1. a-InGaZnO (In:Ga:Zn = 1:3:6), Zn atom (with a share of the trapped electrons; neighbours O at 1.96, 2.02 and 2.03 Å; nearest metal Zn at 2.51 Å; 2.81 Å from the defect) at interstitial H (charge -1; as a hydroxyl; nearest metals Zn at 2.3 Å, Zn at 2.3 Å, Zn at 2.6 Å, Zn at 2.7 Å and In at 2.8 Å): r2SCAN (remark: a learned potential made the glass; metals trap two of the electrons, and in HSE06 such forms are almost never as stable as charge +1) increase in s-electron count within the atomic sphere relative to the same atom without the defect 0.06
2. indium zinc oxide (amorphous, 2 In per 1 Zn), In atom (with a share of the trapped electrons; neighbours O at 2.14, 2.18, 2.21 and 2.33 Å; nearest metal In at 2.94 Å; 1.91 Å from the defect) at an O vacancy (charge 0; the missing O was bonded to 2 In and 1 Zn; nearest metals In at 1.5 Å, In at 1.9 Å, Zn at 2.1 Å, Zn at 3.6 Å and In at 3.6 Å): r2SCAN (remark: a learned potential made the glass; includes a lasting rearrangement of the glass) increase in s-electron count within the atomic sphere relative to the same atom without the defect 0.14